DFT results

- α′-Ga2S3 [Cc]: r2SCAN+rVV10, without spin-orbit coupling, over all directions CBM effective mass 0.29 m0